{"compound": "I6BrCl", "space_group": "P-1", "method": "r²SCAN+D4", "net spin moment [μB/atom]": 0.0}
{"compound": "orthorhombic BaSrFeO₄", "space_group": "Aea2", "method": "r²SCAN+U", "net spin moment [μB/atom]": 0.6}
{"compound": "tetragonal lithium manganese(III) oxide", "space_group": "I4₁/a", "method": "DFT-r2SCAN", "net spin moment [μB/atom]": 0.0}
{"compound": "orthorhombic rubidium hydride", "space_group": "Cmcm", "method": "r²SCAN+rVV10", "net spin moment [μB/atom]": 0.0}